Computed values

Si(100)-(2×1), with one H on each dimer atom, one impact of a neutral 50 eV Ar atom, incident at 75° from the normal, on a line that passes 1.61 Å from H 1.4 Å above the top and 0.75 Å from H 1.4 Å above the top, slab at 0 K, depths below the host's highest atom, negative above it by r2SCAN molecular dynamics (remark: one trajectory, not a mean) → distance from the projectile to its nearest atom (at 175.3 fs) 3.41 Å
β-Si3N4(0001) (clean, reconstructed surface), one impact of a neutral 25 eV Ar atom, normal incidence, aimed at a point 0.1 Å from the middle of the widest gap between the top atoms, trajectory passing 0.24 Å from N 1.7 Å below the top and 1.54 Å from Si 1.9 Å below the top, slab at 0 K, depth measured down from the host's highest atom, negative above it by r2SCAN molecular dynamics (remark: one trajectory, not a mean) → distance from the projectile to its nearest atom (at 70.8 fs) 2.65 Å, distance from the projectile to its nearest atom (at 98.5 fs) 2.49 Å, distance from the projectile to its nearest atom (at 135 fs) 2.85 Å, distance from the projectile to its nearest atom (at 151.8 fs) 2.94 Å, distance from the projectile to its nearest atom (at 167.9 fs) 3.07 Å, distance from the projectile to its nearest atom (at 201.4 fs) 3.55 Å